DFT results

F replacing As in cubic BAs (+1 charge state, spin 1/2, F relaxed off-center) was studied in PBEsol (remark: from a small supercell, whose images affect the defect strongly), where its distance r(F–B) to the nearest B (counting atoms neighbouring F or its initial position) equals 1.43 Å, its stretching constant k(F–B) for the nearest B among atoms neighboring F or its starting site equals 17.4 eV/Å², its distance r(F–B) for the 2nd to 3rd nearest of the B atoms adjacent to F or to its site before relaxation equals 2.64 Å, its F–B bond-stretching force constant k (2nd–3rd closest B among the neighbours of F and of its original site) equals -0.3 eV/Å², its interatomic distance between F and the 4th nearest of the boron atoms neighboring it or its starting position equals 2.67 Å and its F–B bond-stretching force constant (4th closest B atom among the neighbours of F and of its original site) equals 0.1 eV/Å².